{"formula": "Ti4Ga2CN", "sg": "P-3m1, trigonal", "xc": "LAK", "remark": "doubtful: the average over energy may be far from the value at the Fermi level itself, and can even change the other way", "mean density of states in a window of roughly ±0.2 eV centred on EF [states/eV per atom]": 0.406}
{"formula": "Sr2FeO2F2", "sg": "I4/mmm, tetragonal", "case": "-3.6% uniaxial strain parallel to [110]", "xc": "optB88-vdW", "mean density of states in a window of roughly ±0.2 eV centred on EF [states/eV per atom]": 0.329, "spin polarization near the Fermi level [%]": -73.62, "highest spin magnetic moment among all atomic sites [μB]": 2.881}
{"formula": "ZrMoN", "sg": "P4/nmm, tetragonal", "xc": "GGA-PBEsol", "mean density of states in a window of roughly ±0.2 eV centred on EF [states/eV per atom]": 0.434, "polycrystalline shear modulus in the Voigt-Reuss-Hill approximation [GPa]": 144.2, "Hill Young's modulus EH [GPa]": 365.6, "elastic stiffness coefficient c11 [GPa]": 465.6, "elastic stiffness coefficient c12 [GPa]": 161.3, "elastic stiffness coefficient c13 [GPa]": 158.0}
{"formula": "LaW2Si2C", "sg": "P4/mmm, tetragonal", "xc": "OFR2", "mean density of states in a window of roughly ±0.2 eV centred on EF [states/eV per atom]": 0.401}
{"formula": "hexagonal OsB", "xc": "MS2", "mean density of states in a window of roughly ±0.2 eV centred on EF [states/eV per atom]": 0.258, "average band velocity magnitude at EF [10⁵ m/s]": 7.547, "free-carrier plasma energy averaged over all directions [eV]": 6.525, "intraband plasma frequency ωp (E ∥ ab) [eV]": 7.139, "free-carrier plasma energy in the c direction [eV]": 5.078, "direction-averaged ρλ [10⁻¹⁶ Ω m²]": 9.926}
{"formula": "MgScTa", "sg": "I4mm", "xc": "HSEsol", "mean density of states in a window of roughly ±0.2 eV centred on EF [states/eV per atom]": 0.350, "average band velocity magnitude at EF [10⁵ m/s]": 3.226}
{"formula": "TaVGe", "sg": "P4/nmm, tetragonal", "xc": "LDA", "mean density of states in a window of roughly ±0.2 eV centred on EF [states/eV per atom]": 0.560}
{"formula": "RuPd2NiGe2", "sg": "P-4m2", "xc": "GGA-PBEsol", "mean density of states in a window of roughly ±0.2 eV centred on EF [states/eV per atom]": 0.788, "polycrystalline shear modulus in the Voigt-Reuss-Hill approximation [GPa]": 43.01, "Hill Young's modulus EH [GPa]": 119.8, "elastic stiffness coefficient c11 [GPa]": 208.2, "elastic stiffness coefficient c12 [GPa]": 168.6, "elastic stiffness coefficient c13 [GPa]": 162.4}